With r2SCAN+rVV10, we obtain for the reaction O-H* + O-AlMe(OiPr)* → (O)2Al(OiPr)* + CH4 (later ligand exchange; following O-H* + AlMe2(OiPr) → O-AlMe(OiPr)* + CH4; the grafted Al is bonded to one O and one OH of the surface) on (101) surface of α-cristobalite SiO2 with 4.9 Q³ silanols per nm² (calculated in a cell of 1.63 square nanometers) a vacuum-referenced highest occupied level of the unreacted slab of -6.75 eV, a slab LUMO energy relative to vacuum before the reaction step of -1.47 eV and a Δμ_z per cell at the TS relative to the surface before reaction (z along the outward normal) of 0.36 e Å.